the reaction Al(CH3CH(CH2)CH3)(Me-amd)* → Al(CH3CH(CH2)CH3)* + Me-amd* on Al/Cu-terminated η2-CuAl(001) (axes b < c < a) (Me-amd: N,N'-dimethylacetamidinate) was studied in r²SCAN+rVV10//rev-vdW-DF2 (remark: this method puts whole depositions too far uphill), where its energy of reaction with all species adsorbed separately equals 0.63 eV.